{"formula": "TiO₂-terminated tetragonal SrTiO₃(001), initially clean, with 5.0 HCl nm⁻² adsorbed", "case": "1.21 nm² slab cell", "xc": "rev-vdW-DF2//r²SCAN+rVV10", "remark": "a rebuilt layer, which a real surface needn't reach", "ΔV_vac relative to the unmodified surface, referenced to the bulk-like potential in the slab interior [eV]": 1.15}
{"formula": "clean GaN(101̄0) surface after uptake of 12.2 H atoms/nm²", "case": "0.99 nm² slab cell", "xc": "r²SCAN+rVV10", "ΔV_vac relative to the unmodified surface, referenced to the bulk-like potential in the slab interior [eV]": -0.10}